First-principles data

Calculations on the (100) surface of CsRbH2Cl4 [I422] (10.7 Å film) with DFT-LDA yield an ionization potential (IP) of 7.06 eV. Calculations on Fe substituting for Ni in NiZr₂Ge₂ [C2/m, no. 12] (1/6 substitution) with GGA-PBEsol yield a substitutional energy of 0.65 eV. Calculations on the (001) facet of NbTa₂C₃ [Cmcm, no. 63] (6.7 Å thick) with GGA-PBEsol yield a workfunction of 3.58 eV. Calculations on WCl₃Br [C2/m, no. 12] with CAM-B3LYP (remark: doubtful) yield a theoretical maximum gap around the Fermi energy of 3.986 eV. With GGA-PBEsol, we obtain for a neutral Al-on-Ta antisite in Al₂TaC₂ [P6₃/mmc, no. 194] (40-atom supercell) a mean radial shift ⟨Δr⟩ of the defect's first neighbours (negative if inward) of -0.043 Å and a maximum host-atom displacement of 0.051 Å. Calculations on a neutral missing S atom (next to 3 W) in WTaS₂Se₂ [R3m, no. 160] (24-atom supercell, referenced to the pure elements) with r²SCAN (remark: doubtful: it includes the strain energy of another functional's geometry) yield a formation energy E_f of 3.74 eV. With AM05, we obtain for Li₂SOH₂ [Pmn2₁, no. 31] (remark: doubtful: it relaxed to a cell whose proportions differ from the given one's by over 8%) a cell volume per atom of 11.0 Å3/atom. Calculations on the (110) facet of ZnSe [P4₂/mnm, no. 136] (12.1 Å thick) with r2SCAN+D3(BJ) (remark: doubtful: the cell's symmetry or starting geometry may have kept it from a lower structure) yield a workfunction of 4.90 eV. Experimentally, ZnSe (F-43m) has a work function of 4.84 eV. With r²SCAN, we obtain for the (112̄0) facet of Zn₃Be₂Se₅ [R3m, no. 160] (5.8 Å thick) a CBM depth below vacuum of 3.69 eV. With r2SCAN+rVV10+SOC, we obtain for Pb substituting for Na in NaTlO2 [P63/mmc] (1 in 8) a theoretical maximum gap around the Fermi energy of 0.478 eV and a theoretical electronic gap between occupied and empty levels of 0.000 eV. Calculations on the (010) facet of Sc₂Se₃ [P2₁/m, no. 11] (13.3 Å thick) with GGA-PBEsol yield an ionization potential (IP) of 5.61 eV. Calculations on a 2D slab of ordered In₀.₇₅Ga₀.₂₅Te₀.₂₅Se₀.₇₅ [Pm, no. 6] (layer count 2) with rev-vdW-DF2 yield an effective mass of electrons of 0.13 m_0. Calculations on the (010) facet of ZrSc₄N₅ [Immm, no. 71] (6.7 Å thick) with r²SCAN yield a mean NN distance of 2.205 Å, a height difference between the highest and lowest nuclei in the film of 4.505 Å and a shortest nearest-neighbor distance of 2.141 Å. Calculations on a (11-20) film of RbNaTlBi (about 11 Å thick (on the ordered crystal's own axes)) with DFT-LDA yield a theoretical smallest direct gap of 0.709 eV. With HSE, we obtain for AgPt₂Sc [I4/mmm, no. 139] a near-Fermi-level density of states (DOS, window half-width ≈ 0.4 eV) of 0.274 states/eV per atom. With HSE, we obtain for a 2D slab of ordered Hf₀.₇₅Ti₀.₂₅SSe an ionization potential (IP) of 6.25 eV. With HSE, we obtain for Cd4HgS4Te [Cm] a formation enthalpy of -0.64 eV/atom. Calculations on a neutral C interstitial defect in NiZr₄Ge [I422, no. 97] (24-atom supercell, referenced to the pure elements) with PET-OMat-S (machine-learned potential) yield a formation energy E_f of -0.46 eV. With PET-OMat-S (machine-learned potential), we obtain for Mo4RuRh7Co4 [Fmm2] a bulk elastic modulus of 240 GPa. With optB88-vdW, we obtain for Cl substituting for Se (site 1 of 3) in Cd3Hg2Se5 [Imm2] (20% Cl) a theoretical electronic gap between occupied and empty levels of 0.000 eV. Calculations on Fe₆ScGe₄ [R3̄m, no. 166] with r2SCAN+rVV10 (remark: not the ground state; doubtful: it includes the strain energy of another functional's geometry) yield a formation enthalpy of -0.25 eV/atom. With PET-OMat-S (machine-learned potential), we obtain for Ga₆PSb₃As₂ [C2, no. 5] a cell volume per atom of 26.3 Å3/atom. With rigid-ion Morse (force field), we obtain for Sn3SiO8 [P-4m2] a maximum phonon frequency at Γ (simulation cell) of 984.1 cm^-1. With rMS-RPBEl, we obtain for P substituting for Sb in ZnCoSb [F4̄3m, no. 216] (1/8 substitution) a near-Fermi-level density of states (DOS, window half-width ≈ 0.4 eV) of 0.701 states/eV per atom.